First-principles data

## amorphous indium gallium zinc oxide (In:Ga:Zn = 3:1:1 in atomic ratio) with interstitial hydrogen, 168-atom sample no. 2
HSE06 + transition-state theory with r2SCAN prefactors results
remark: a learned potential made the glass; the activation energy is too high, to judge by measurements
log10 of the defect diffusivity in cm²/s, charge +1, 100 °C: -18.0
log10 of the defect diffusivity in cm²/s, charge +1, 200 °C: -14.4

## interstitial hydrogen in amorphous tin zinc oxide (Sn:Zn = 1:2), 154-atom sample no. 5
DD-PBE0 + transition-state theory with r2SCAN prefactors results
remark: a learned potential made the glass; the activation energy is too high, to judge by measurements on In-Ga-Zn oxides
log10 of the defect diffusivity in cm²/s, charge +1, 100 °C: -15.6
log10 of the defect diffusivity in cm²/s, charge +1, 200 °C: -12.6
log10 of the defect diffusivity in cm²/s, charge +1, 300 °C: -10.6
log10 of the defect diffusivity in cm²/s, charge +1, 400 °C: -9.2

## interstitial hydrogen in amorphous indium silicon oxide (In:Si = 5:1), 155-atom sample no. 3
r2SCAN + transition-state theory results
remark: a learned potential made the glass; the activation energy is too high, to judge by measurements on In-Ga-Zn oxides
trap-limited defect diffusivity at 400 °C as log10(D in cm²/s), EF at the CBM, trapping in charge state -1: -11.9

## interstitial H in amorphous In-Si-Zn oxide (In:Si:Zn = 3:1:2), 145-atom sample no. 5
HSE06 + transition-state theory with r2SCAN prefactors results
remark: a learned potential made the glass; the activation energy is too high, to judge by measurements on In-Ga-Zn oxides
log10 of the defect diffusivity in cm²/s, charge +1, 100 °C: -17.2
log10 of the defect diffusivity in cm²/s, charge +1, 200 °C: -13.9
log10 of the defect diffusivity in cm²/s, charge +1, 300 °C: -11.7
log10 of the defect diffusivity in cm²/s, charge +1, 400 °C: -10.2

## interstitial hydrogen in amorphous gallium zinc oxide (Ga:Zn = 1:5), 150-atom sample no. 2
HSE06 + transition-state theory with r2SCAN prefactors results
remark: a learned potential made the glass; the activation energy is too high, to judge by measurements
log10 of the defect diffusivity in cm²/s, charge +1, 100 °C: -22.2
log10 of the defect diffusivity in cm²/s, charge +1, 200 °C: -17.7
log10 of the defect diffusivity in cm²/s, charge +1, 300 °C: -14.7
log10 of the defect diffusivity in cm²/s, charge +1, 400 °C: -12.6

## interstitial hydrogen in amorphous indium tin oxide (In:Sn = 9:1), 153-atom sample no. 2
DD-PBE0 + transition-state theory with r2SCAN prefactors results
remark: a learned potential made the glass; the activation energy is too high, to judge by measurements on In-Ga-Zn oxides
log10 of the defect diffusivity in cm²/s, charge +1, 100 °C: -15.9
log10 of the defect diffusivity in cm²/s, charge +1, 200 °C: -12.9
log10 of the defect diffusivity in cm²/s, charge +1, 300 °C: -10.9
log10 of the defect diffusivity in cm²/s, charge +1, 400 °C: -9.6

## amorphous indium gallium zinc oxide (In:Ga:Zn = 10:1:1 in atomic ratio) with interstitial hydrogen, 177-atom sample no. 7
HISS + transition-state theory with r2SCAN prefactors results
remark: a learned potential made the glass; the activation energy is too high, to judge by measurements
log10 of the defect diffusivity in cm²/s, charge +1, 100 °C: -19.6
log10 of the defect diffusivity in cm²/s, charge +1, 200 °C: -15.7
log10 of the defect diffusivity in cm²/s, charge +1, 300 °C: -13.1
log10 of the defect diffusivity in cm²/s, charge +1, 400 °C: -11.3

## interstitial hydrogen in amorphous gallium zinc oxide (Ga:Zn = 1:2), 156-atom sample no. 5
HISS + transition-state theory with r2SCAN prefactors results
remark: a learned potential made the glass; the activation energy is too high, to judge by measurements
log10 of the defect diffusivity in cm²/s, charge +1, 100 °C: -19.5
log10 of the defect diffusivity in cm²/s, charge +1, 200 °C: -15.9
log10 of the defect diffusivity in cm²/s, charge +1, 300 °C: -13.5
log10 of the defect diffusivity in cm²/s, charge +1, 400 °C: -11.9

## interstitial hydrogen in amorphous indium hafnium oxide (In:Hf = 5:1), 155-atom sample no. 4
DD-PBE0 + transition-state theory with r2SCAN prefactors results
remark: a learned potential made the glass; the activation energy is too high, to judge by measurements on In-Ga-Zn oxides
log10 of the defect diffusivity in cm²/s, charge +1, 100 °C: -18.4
log10 of the defect diffusivity in cm²/s, charge +1, 200 °C: -14.7
log10 of the defect diffusivity in cm²/s, charge +1, 300 °C: -12.4
log10 of the defect diffusivity in cm²/s, charge +1, 400 °C: -10.7

## interstitial H in amorphous In-Ga oxide (In:Ga = 2:1), 180-atom sample no. 3
HSE06 + transition-state theory with r2SCAN prefactors results
remark: a learned potential made the glass; the activation energy is too high, to judge by measurements
log10 of the defect diffusivity in cm²/s, charge +1, 100 °C: -18.6
log10 of the defect diffusivity in cm²/s, charge +1, 200 °C: -15.0
log10 of the defect diffusivity in cm²/s, charge +1, 300 °C: -12.6
log10 of the defect diffusivity in cm²/s, charge +1, 400 °C: -10.9

## amorphous indium tin zinc oxide (In:Sn:Zn = 4:1:1 in atomic ratio) with interstitial hydrogen, mean over samples
HISS + transition-state theory with r2SCAN prefactors results
remark: a learned potential made the glass; the activation energy is too high, to judge by measurements on In-Ga-Zn oxides
log10 of the defect diffusivity in cm²/s, charge +1, 100 °C: -19.3
log10 of the defect diffusivity in cm²/s, charge +1, 200 °C: -15.4
log10 of the defect diffusivity in cm²/s, charge +1, 300 °C: -12.9
log10 of the defect diffusivity in cm²/s, charge +1, 400 °C: -11.1

## amorphous indium gallium zinc oxide (In:Ga:Zn = 1:1:2 in atomic ratio) with interstitial hydrogen, 162-atom sample no. 8
HSE06 (relaxed in HSE06) + transition-state theory with r2SCAN prefactors results
remark: a learned potential made the glass; the activation energy is too high, to judge by measurements
log10 of the defect diffusivity in cm²/s, charge +1, 100 °C: -15.6
log10 of the defect diffusivity in cm²/s, charge +1, 200 °C: -12.7
log10 of the defect diffusivity in cm²/s, charge +1, 300 °C: -10.8
log10 of the defect diffusivity in cm²/s, charge +1, 400 °C: -9.5

## interstitial hydrogen in amorphous indium gallium oxide (In:Ga = 1:2), 180-atom sample no. 1
HSE06 (relaxed in HSE06) + transition-state theory with r2SCAN prefactors results
remark: a learned potential made the glass; the activation energy is too high, to judge by measurements
log10 of the defect diffusivity in cm²/s, charge +1, 100 °C: -19.1
log10 of the defect diffusivity in cm²/s, charge +1, 200 °C: -15.4
log10 of the defect diffusivity in cm²/s, charge +1, 300 °C: -13.1
log10 of the defect diffusivity in cm²/s, charge +1, 400 °C: -11.4

## interstitial H in amorphous Sn-Zn oxide (Sn:Zn = 1:1), 155-atom sample no. 4
HSE06 (relaxed in HSE06) + transition-state theory with r2SCAN prefactors results
remark: a learned potential made the glass; the activation energy is too high, to judge by measurements on In-Ga-Zn oxides
log10 of the defect diffusivity in cm²/s, charge +1, 100 °C: -17.7
log10 of the defect diffusivity in cm²/s, charge +1, 200 °C: -14.3
log10 of the defect diffusivity in cm²/s, charge +1, 300 °C: -12.0
log10 of the defect diffusivity in cm²/s, charge +1, 400 °C: -10.5

## amorphous indium tungsten zinc oxide (In:W:Zn = 3:1:2 in atomic ratio) with interstitial hydrogen, 155-atom sample no. 1
HISS + transition-state theory with r2SCAN prefactors results
remark: a learned potential made the glass; the activation energy is too high, to judge by measurements on In-Ga-Zn oxides
log10 of the defect diffusivity in cm²/s, charge +1, 100 °C: -16.2
log10 of the defect diffusivity in cm²/s, charge +1, 200 °C: -13.2
log10 of the defect diffusivity in cm²/s, charge +1, 300 °C: -11.3
log10 of the defect diffusivity in cm²/s, charge +1, 400 °C: -9.9